bare Ru(0001), band of the W-C stretch of C bonded to O and W (mixed with the skeletal bend at C bonded to O and Ru; 2 modes per cell) at the reacting site after the step W(CO)5* → W(CO)4* + CO* (earlier: W(CO)6 dissociates at its bond to CO), 1.0 nm² cell | r2SCAN+rVV10 (remark: such values missed their lab check in r2SCAN+rVV10; the product may have lower forms) | harmonic vibrational frequency (intensity-weighted average): 427 cm⁻¹
α-cristobalite SiO2(101) with 4.9 single silanols per nm², band of the rock of CH3 bonded to Si (mixed with the antisymmetric Si-C stretch of CH3 bonded to Si; the 2nd highest in wavenumber of 3 such; 2 modes per cell) at the reacting site before the step O-SiMe3* + SiH2(NEt2)2 → O-SiH2(NEt2)* + SiMe3(NEt2) (earlier: SiMe3(NMe2) binds at O-H and loses NMe2 as HNMe2), 1.6 nm² cell | DFT (PBEsol) (remark: such values missed their lab check in r2SCAN+rVV10) | harmonic vibrational frequency (intensity-weighted average): 739 cm⁻¹
α-quartz germania, P–vacancy defect pair (P_Ge–V_O), charge -1, C1 symmetry, local vibrational mode: the 3rd highest of 7, mostly of atoms other than the defect's P, in a phonon gap | PBEsol at r2SCAN's lattice (remark: its lab check passed, but had no case like this) | harmonic frequency ω: 648 cm⁻¹
bare Mo(110), gain peak (mostly the umbrella of CH3 bonded to C; the 2nd highest in wavenumber of 3 such) in the infrared difference spectrum (after less before, reacting groups only, field normal to the surface, 20 cm-1 line width) of the step ZnEt2 → ZnEt* + Et*, 1.1 nm² cell | r2SCAN+rVV10 (remark: such values missed their lab check in r2SCAN+rVV10; the product may have lower forms) | harmonic frequency ω: 1421 cm⁻¹
cubic yttria, Si–Zr defect pair (Si_Y–Zr_Y), charge -1, C1 symmetry, local vibrational mode: the 2nd highest of 2 found about its light atoms, mainly a stretch of O-Si | HSE06 at r2SCAN's lattice (remark: its lab check passed, but had no case like this) | harmonic frequency ω: 712 cm⁻¹
amorphous InGaZnO4 with 6.9 OH per nm², band of the O-H stretch of OH bonded to Ga (one mode per cell) at the reacting site before the step O-Si(SiCl3)Cl2* + H2O → O-Si(SiCl3)Cl(OH)* + HCl (earlier: Si2Cl6 binds at O-H and loses Cl as HCl; SiCl3 = trichlorosilyl), 1.2 nm² cell | rev-vdW-DF2 (remark: such values missed their lab check in r2SCAN+rVV10; one small patch, and a learned potential made the glass) | harmonic frequency ω: 3660 cm⁻¹
hydroxylated monoclinic HfO2(-111), with 2.3 terminal OH and 2.3 bridging OH per nm², band of the bend of OH bonded to Hf (one mode per cell) at the reacting site before the step O-H* + O-MoO2Cl* → (O)2MoO2* + HCl (earlier: MoO2Cl2 binds at O-H and loses Cl as HCl), 1.3 nm² cell | DFT (PBEsol) (remark: such values missed their lab check in r2SCAN+rVV10; other bonds also changed, which the equation doesn't show) | harmonic frequency ω: 680 cm⁻¹
bare (100) facet of MgO, band of the symmetric N-C stretch of CH3 bonded to N (one mode per cell) at the reacting site after the step SiMe3(NMe2) → SiMe3* + NMe2*, computational cell 1.4 nm² in area | rev-vdW-DF2 (remark: such values missed their lab check in r2SCAN+rVV10; the product may have lower forms) | harmonic frequency ω: 934 cm⁻¹